- Mo₃Al (Pm3̄n, cubic), off-center H_Mo: r2SCAN ΔV_rel, 216-site supercell -2.5 Å3, shortest defect–Mo distance 1.89 Å, displacement of the H defect atom from its site center 1.42 Å, Bader charge on the H point-defect atom -0.45 e
- Si, Oᵢ-Cᵢ pair, lowest formation energy configuration for each q: DD-r2SCAN relaxation volume (charge state +1, electron reservoir at the VBM) 16.5 Å3, relaxation volume in charge state +1 with the Fermi level at the conduction band minimum 13.8 Å3, min. slope of formation energy vs. (001) biaxial tensile strain across orientational variants of the defect, q = +1, E_F = VBM -217 meV/%, maximum dE_f/dε over defect orientations for biaxial tensile strain in the (001) plane, q = +1, E_F at the VBM 47 meV/%, strain derivative of the defect formation energy for uniaxial stress along [110] (tensile strain positive), charge state +1, E_F at the VBM, minimum over defect orientations -159 meV/%, upper limit over orientations of the formation energy vs. tensile strain slope, uniaxial stress along [110], charge +1, Fermi energy at the valence band edge 51 meV/%
- α-Al₂O₃ (R3̄c, rhombohedral), V_{O}-V_{O} pair, lowest formation energy configuration for each q: HSE06 (remark: not checked against measurements) relaxation volume (charge state +1, electron reservoir at the VBM) 0.0 Å3, relaxation volume in charge state +1 with the Fermi level at the conduction band minimum 8.2 Å3
- MnP-type NiSi (Pnma), Be on Ni's site: r2SCAN (remark: not checked against measurements) relaxation volume 0.0 Å3, dE_f/dε for biaxial strain in the (001) plane, tension positive -34 meV/%, ∂E_form/∂ε for [100] uniaxial loading with free lateral relaxation, tensile strain positive 19 meV/%
- monoclinic ZrO₂, Nb_{Zr}, lowest formation energy configuration for each q: DD-r2SCAN (remark: not checked against measurements) relaxation volume ΔV_rel of the 0 charge state -1.7 Å3
- beta-SiC, Hᵢ-C_{Si} pair, lowest formation energy configuration for each q: DD-r2SCAN (remark: not checked against measurements) relaxation volume (charge state +1, electron reservoir at the VBM) -3.6 Å3, relaxation volume in charge state +1 with the Fermi level at the conduction band minimum -3.9 Å3, dE_f/dε_∥ ((001) biaxial strain, tension positive, charge state +1, E_F = E_VBM) 72 meV/%, strain derivative of the defect formation energy for uniaxial stress along [110] (tensile strain positive), charge state +1, E_F at the VBM, minimum over defect orientations -42 meV/%, upper limit over orientations of the formation energy vs. tensile strain slope, uniaxial stress along [110], charge +1, Fermi energy at the valence band edge 117 meV/%
- Ni₃Si (Pm3̄m, cubic), Si substituting for Ni and paired with an Ni self-interstitial, most stable configuration found: r2SCAN ΔV_rel, 128-site supercell 20.1 Å3, Bader charge of the Si antisite atom 0.79 e, Bader charge of the Ni interstitial -1.07 e
- rhombohedral perovskite LaAlO₃, V_{O}-N_{O} pair, in the lowest-energy configuration along its migration path: r2SCAN (remark: rough, as the host's stress is far from linear; a rival form or path lies close; not checked against measurements) relaxation volume (charge state +1, electron reservoir at the VBM) 1.6 Å3, relaxation volume in charge state +1 with the Fermi level at the conduction band minimum 0.6 Å3